Calculated properties

Formula  System  Method  Remark  Zinc-67 nuclear quadrupole coupling constant (NQCC) [MHz]  EFG asymmetry (V_xx − V_yy)/V_zz  Spin-up minus spin-down electron count in the atom's Voronoi cell [electrons]  Atomic s spin population ρ_s (PAW sphere) [electrons]  net p-electron spin within the atom's projector augmented-wave sphere [electrons]  N_d↑ − N_d↓ in the atom's PAW sphere [electrons]
zinc oxide  O-site S next to the Zn vacancy, charge -1, spin 1/2, about Cs symmetry, nucleus: Zn with 3 O at 1.94 to 1.96 Å and 1 S at 2.31 Å, 2.31 Å from the atom with the most spin  HSE06  this charge is never the stable one  14.5  0.57  0.022  -0.001  0.003  0.011